When tetragonal Ni2NbMg in P4/mmm, #123 is calculated with GGA-PBEsol, the bulk modulus K is 132 GPa.
We ran PET-OMAD-S (machine-learned potential) on hexagonal ZnMo4GeC2 in P-6m2, #187 and found that its bulk modulus K is 186 GPa.
When tetragonal GaAl4NAs4 in I-4, #82 is calculated with GFN1-xTB (tight binding), the bulk modulus K is 70 GPa.
We ran MACE-MPA-0 (machine-learned potential) on tetragonal Li2GeMoN4 in I-4, #82 and found that its bulk modulus K is 75 GPa.
When trigonal Zn2Au2Ba3As4 in P-3m1, #164 is calculated with SevenNet-l3i5 (machine-learned potential), the bulk modulus K is 49 GPa.
We ran GGA-PBEsol on orthorhombic ZnNiGe in Pmmm, #47 and found that its bulk modulus K is 118 GPa.
When rhombohedral ordered HgSe0.8Te0.2 in R3m, #160 is calculated with GGA-PBEsol, the bulk modulus K is 49 GPa.
When Mn2GaC MAX phase in P63/mmc is calculated with PET-OMat-S (machine-learned potential), the bulk modulus K is 156 GPa.
We ran PBEsol+D3(BJ)-ATM on Rb2SeCl4Br2 in I4/mmm and found that its bulk modulus K is 19 GPa.
When orthorhombic CuNiPtZr in Pmmm, #47 is calculated with GGA-PBEsol, the bulk modulus K is 189 GPa.
We ran r²SCAN on orthorhombic ordered CsFe2Se1.5S0.5 in Amm2, #38 and found that its bulk modulus K is 60 GPa.
We ran r²SCAN on cubic SnIn7Pt4 in P-43m, #215 and found that its bulk modulus K is 107 GPa.
When rhombohedral Ni3Zn2As in R-3m, #166 is calculated with MACE-MPA-0 (machine-learned potential), the bulk modulus K is 124 GPa.
When Lu3ScIn4 in I4/mmm is calculated with HSE, the bulk modulus K is 63 GPa.
When orthorhombic ordered Co2Ga0.5Al0.5Sn in Pmmm, #47 is calculated with PET-OMat-S (machine-learned potential), the bulk modulus K is 143 GPa.
When Mg3O2Se in Cc is calculated with SevenNet-l3i5 (machine-learned potential), the bulk modulus K is 68 GPa.
When trigonal Ru2PbO6 in P-31m, #162 is calculated with SevenNet-l3i5 (machine-learned potential), the bulk modulus K is 73 GPa.
When LaPt2Al in R-3m is calculated with GGA-PBEsol, the bulk modulus K is 112 GPa.
We ran GGA-PBEsol on Ba2CoSi in R3m and found that its bulk modulus K is 20 GPa.
When VSTe in P3m1 is calculated with HSE06+D3(BJ) (remark: doubtful), the bulk modulus K is 42 GPa.
We ran SevenNet-l3i5 (machine-learned potential) on SrPt2Ga3 in P6/mmm and found that its bulk modulus K is 87 GPa.
We ran GGA-PBEsol on hexagonal RhPt5 in P-62m, #189 and found that its bulk modulus K is 284 GPa.
We ran GGA-PBEsol on LiPbCl3 in Pm and found that its bulk modulus K is 12 GPa.
We ran PET-MAD-S 1.6 (machine-learned potential) on trigonal Ir2WSi2 in P-3m1, #164 (remark: doubtful: it relaxed to a cell whose proportions differ from the given one's by over 8%) and found that its bulk modulus K is 207 GPa.
We ran r²SCAN on MgMoN2 in P63/mmc (at 12 GPa) and found that its bulk modulus K is 317 GPa.
When tetragonal CdSr2O3 in I4/mmm, #139 is calculated with MACE-MPA-0 (machine-learned potential), the bulk modulus K is 87 GPa.
When rhombohedral CGeSi8 in R3m, #160 is calculated with PET-MAD-S 1.6 (machine-learned potential), the bulk modulus K is 97 GPa.
When NaInTiF6 in P312 is calculated with HISS, the bulk modulus K is 22 GPa.
When tetragonal SnVZr in I4/mmm, #139 is calculated with HSE, the bulk modulus K is 136 GPa.
When tetragonal NiRh5 in P4/mmm, #123 is calculated with GGA-PBEsol, the bulk modulus K is 284 GPa.
We ran GGA-PBEsol on orthorhombic ScCa2N3 in Immm, #71 and found that its bulk modulus K is 122 GPa.
We ran PET-OMAD-S (machine-learned potential) on Ga2PSb in C2/m (remark: doubtful) and found that its bulk modulus K is 70 GPa.